First-principles data

AgCuAl2Te4 (space group I-42m, #121) by HSE06+D3 → calculated band gap 1.6 eV